Computed values

We ran DFT-PBEsol on WGeC2 (P3m1) and found that its bulk modulus K is 206 GPa.